First-principles data

formula & symmetry & case & theory & remark & result \\
\hline
tetragonal CaSi$_{2}$ & - & (112) facet, terminated by Si over Ca & DFT (r2SCAN) & - & outward displacement of the outermost Si atoms relative to the slab centre 0.01 Å \\
BaAgSb & P63/mmc & O on Sb's site, in the growth that favours it most & r2SCAN+rVV10 with HSE06 band edges & - & midgap formation energy 2.76 eV \\
ordered Ba$_{0.5}$Sr$_{0.5}$As$_{3}$ & No. 8 & (001) facet, terminated by Ba over As & r2SCAN+rVV10 & - & electron work function 2.06 eV \\
ScVPt2Sn2 & Pmn21 & (011) surface, ending in Sc over Pt, from the bulk band edges & DFT (r2SCAN) & - & ionization potential 3.66 eV \\
ZnSO4 & Pnma & interstitial Zn, in the growth that favours it most & r2SCAN with HSE06 band edges & further charges may be stable; By its imaginary polar vibration the perfect crystal would distort at 0 K, and these numbers are for the undistorted form & formation energy E$_{f}$ of the defect with charge +2 for a Fermi level at the top of the valence band -4.86 eV; formation energy E$_{f}$ of the defect with charge +1 for a Fermi level at the top of the valence band 0.48 eV; formation energy E$_{f}$ of the defect with charge 0 for a Fermi level at the top of the valence band 5.12 eV \\
Ca$_{4}$O$_{9}$Ta$_{2}$ & No. 14 & (10$\bar{2}$) facet, terminated by 2 O over O, from the bulk band edges & DFT (r2SCAN) & - & electron affinity 2.12 eV \\
ordered Mg$_{0.75}$Zn$_{0.25}$Te & No. 215 & (100) facet, terminated by half a layer of Mg over 2 Te & r2SCAN+rVV10 & - & outward displacement of the outermost Mg atoms relative to the slab centre -2.54 Å \\
ordered Mg$_{0.5}$Zn$_{0.5}$Se & No. 160 & excess electron self-trapped as a small polaron & r2SCAN+rVV10 & no self-trapped carrier was found & E$_{ST}$ 0.00 eV \\